Calculated properties

Sn₂CuPd₉ (space group P4/mmm, No. 123), +2% [110] uniaxial strain, lateral dimensions fixed by DFT-PBEsol -> electronic DOS in a window of about ±0.4 eV centered on the Fermi energy 0.812 states/eV per atom, strain energy per atom 4.380 meV atom⁻¹, uniaxial normal stress (compression negative) 4.631 GPa
iron monostannide (FeSn) (space group C2/m, No. 12), magnetic moments reversed on every other (010) plane by DFT-r2SCAN -> electronic DOS in a window of about ±0.4 eV centered on the Fermi energy 0.522 states/eV per atom, largest local spin magnetic moment μ_spin 2.466 μ_B [measured: FeSn (P6/mmm): ordered moment = 1.55 μB (for Fe, 4.2 K)]
In₂Cd₂AuIr (space group P4/mmm, No. 123) by r²SCAN+SOC -> electronic DOS in a window of about ±0.4 eV centered on the Fermi energy 0.435 states/eV per atom
Pt₂W₂S₆TeSe (space group Cm, No. 8) by DFT-HSE06 -> electronic DOS in a window of about ±0.4 eV centered on the Fermi energy 0.227 states/eV per atom
Ni5Au3In4 (space group P3m1) by DFT-PBEsol -> electronic DOS in a window of about ±0.4 eV centered on the Fermi energy 0.607 states/eV per atom
Ga₂Rh₄CrMg (space group P4/mmm, No. 123) by DFT-HSE06 -> electronic DOS in a window of about ±0.4 eV centered on the Fermi energy 0.258 states/eV per atom, largest local spin magnetic moment μ_spin 3.110 μ_B
AgCo₂Nb (space group Fm3̄m, No. 225) by LAK -> electronic DOS in a window of about ±0.4 eV centered on the Fermi energy 0.616 states/eV per atom
Mo₅TaTi₂ (space group P4₂/mmc, No. 131) by DFT-PBEsol -> electronic DOS in a window of about ±0.4 eV centered on the Fermi energy 1.016 states/eV per atom
Ni5AgIn9 (space group P31m) by HSE12s -> electronic DOS in a window of about ±0.4 eV centered on the Fermi energy 0.232 states/eV per atom
VO2 (space group Pbcn) by DFT (LDA) -> electronic DOS in a window of about ±0.4 eV centered on the Fermi energy 0.548 states/eV per atom, spin polarisation of the electronic states near the Fermi level 71.70 %, largest local spin magnetic moment μ_spin 0.799 μ_B
ordered Zr₀.₅Ti₁.₅B (space group P1̄, No. 2) by HISS -> electronic DOS in a window of about ±0.4 eV centered on the Fermi energy 0.401 states/eV per atom
Ga₅Sb₃S (space group P6₃/mcm, No. 193) by DFT-PBEsol -> electronic DOS in a window of about ±0.4 eV centered on the Fermi energy 0.447 states/eV per atom
V₂Pb₃SrO₈ (space group Amm2, No. 38) by v2-sregTM -> electronic DOS in a window of about ±0.4 eV centered on the Fermi energy 0.258 states/eV per atom, spin polarisation of the electronic states near the Fermi level 91.84 %, largest local spin magnetic moment μ_spin 1.012 μ_B
In2AlSb3 (space group Cmmm) by HLE17 (remark: doubtful: the cells may differ in a second way, such as a distortion that only some of them made, so their differences needn't come from the stated change) -> electronic DOS in a window of about ±0.4 eV centered on the Fermi energy 0.558 states/eV per atom
NiMo₅Nb₆ (space group Immm, No. 71) by HISS -> electronic DOS in a window of about ±0.4 eV centered on the Fermi energy 0.480 states/eV per atom
In₄Rh₂YLa (space group C2/m, No. 12), at 4.5 GPa by SCAN -> electronic DOS in a window of about ±0.4 eV centered on the Fermi energy 0.453 states/eV per atom
Au₆Si₂O₇ (space group P2/c, No. 13) by optB88-vdW -> electronic DOS in a window of about ±0.4 eV centered on the Fermi energy 0.212 states/eV per atom
Fe₂Y₄Cd₃ (space group P2/m, No. 10), magnetic moments reversed on every other (010) plane by DFT-HSE06 -> electronic DOS in a window of about ±0.4 eV centered on the Fermi energy 0.589 states/eV per atom, largest local spin magnetic moment μ_spin 2.429 μ_B
SnCr₃O₈ (space group P2, No. 3) by DFT-PBEsol -> electronic DOS in a window of about ±0.4 eV centered on the Fermi energy 0.441 states/eV per atom, spin polarisation of the electronic states near the Fermi level 99.26 %, largest local spin magnetic moment μ_spin 2.149 μ_B
Hf3ZrPd4Ge4 (space group Cm), -0.5% uniaxial strain along [100] by DFT-PBEsol -> electronic DOS in a window of about ±0.4 eV centered on the Fermi energy 0.271 states/eV per atom, strain energy per atom 0.237 meV atom⁻¹, uniaxial normal stress (compression negative) -0.852 GPa
MgMnPd2 (space group R-3m) by DFT-r2SCAN -> electronic DOS in a window of about ±0.4 eV centered on the Fermi energy 0.400 states/eV per atom, largest local spin magnetic moment μ_spin 4.157 μ_B
TaMoNiAl9 (space group R3), at 20 GPa by DFT-PBEsol -> electronic DOS in a window of about ±0.4 eV centered on the Fermi energy 0.417 states/eV per atom
FeCo3 (space group Pmmn) by DFT-PBEsol -> electronic DOS in a window of about ±0.4 eV centered on the Fermi energy 1.569 states/eV per atom, spin polarisation of the electronic states near the Fermi level -0.44 %, largest local spin magnetic moment μ_spin 2.331 μ_B
Mn₂LaGe₂N (space group Cmmm, No. 65) by DFT-r2SCAN -> electronic DOS in a window of about ±0.4 eV centered on the Fermi energy 0.465 states/eV per atom, largest local spin magnetic moment μ_spin 2.925 μ_B